{"compound": "orthorhombic PtZrGeSi", "space_group": "No. 31", "method": "AM05", "volume [Å³ per atom]": 16}